First-principles data

Cs<sub>2</sub>NaInI<sub>4</sub> (P2/m)
functional: LDA
remark: doubtful
m<sub>h</sub>* (harmonic average over directions): 0.938 m_e